Simulation summary

We ran rev-vdW-DF2 on CH₃OH on Si/Ti-terminated Ti₅Si₃(0001) (remark: the program warned about an electronic state) and found that its zero-point energy change on adsorption is 0.05 eV, its net Bader charge on the adsorbate is -0.01 e, its work function change on adsorption (one adsorbate per 1.44 nm²) is -0.61 eV and its highest harmonic wavenumber of the adsorbate is 3579 cm-1.

We ran rev-vdW-DF2 on Al(N(CH3)2)2(acac) adsorbed on Al/Cu-terminated θ-CuAl2(101) (acac: acetylacetonate) and found that its zero-point energy change on adsorption is 0.05 eV, its net Bader charge on the adsorbate is -0.37 e, its work function change on adsorption (one adsorbate per 1.88 nm²) is -1.28 eV and its highest harmonic wavenumber of the adsorbate is 3121 cm-1.